{"compound": "orthorhombic La6Mg5Ga", "space_group": "Cmmm", "system": "(010) face, Mg termination above Mg and 2 La", "method": "r2SCAN meta-GGA", "mean of the two principal surface stresses (tension positive) [N/m]": 0.4}
{"compound": "half-Heusler MgCuBi", "space_group": "F-43m", "system": "(100) face, half a layer of Cu termination above MgBi", "method": "r2SCAN meta-GGA", "mean of the two principal surface stresses (tension positive) [N/m]": 0.1}
{"compound": "triclinic TiNbSbO6", "space_group": "P-1", "system": "(010) face, O termination above O and O", "method": "r2SCAN meta-GGA", "mean of the two principal surface stresses (tension positive) [N/m]": 0.0}
{"compound": "monoclinic Sr2W2N5", "space_group": "C2/m", "system": "(001) face, N termination above Sr", "method": "r2SCAN meta-GGA", "mean of the two principal surface stresses (tension positive) [N/m]": -0.8}
{"compound": "MgCd7Te8", "space_group": "F-43m", "system": "(100) surface, ending in half a plane of Cd over 4 Te", "method": "r2SCAN+rVV10", "mean of the two principal surface stresses (tension positive) [N/m]": 0.1}
{"compound": "orthorhombic Gd2Ir3Al9", "space_group": "Cmcm", "system": "(100) face, GdIrAl2 termination above Al", "method": "r2SCAN meta-GGA", "mean of the two principal surface stresses (tension positive) [N/m]": 1.6}
{"compound": "Mg2Pd3Sn", "space_group": "P-3m1", "system": "(0001) surface, ending in half a plane of Sn over Pd", "method": "r2SCAN meta-GGA", "mean of the two principal surface stresses (tension positive) [N/m]": 1.1}
{"compound": "YZnGe", "space_group": "P63/mmc", "system": "(0001) surface, ending in half a plane of Y over Ge", "method": "r2SCAN meta-GGA", "mean of the two principal surface stresses (tension positive) [N/m]": -0.7}